Calculated properties

Q: What does r2SCAN ΔSCF on r2SCAN+rVV10 geometries give for a surface Mo atom (bonded to 10 Mo, and to S of the adsorbate; level with the adsorbate-free surface's top heavy atom; one of 2 alike) beside reacted SO2 (split into 2 × O (on Mo) and S (on Mo)) on clean Mo(110) (adsorbate coverage of 0.89 per nm²) (remark: other products may be lower)?
A: The core-level Mo 3d5/2 binding energy (from the Fermi level, calibrated to one measured line) is 227.83 eV, the core-level Mo 3d5/2 binding-energy shift (relative to the substrate's own line) is -0.07 eV, the initial-state part of the Mo 3d5/2 shift (relative to the substrate's own line) is 0.02 eV and the final-state (screening) part of the Mo 3d5/2 shift (relative to the substrate's own line) is -0.09 eV.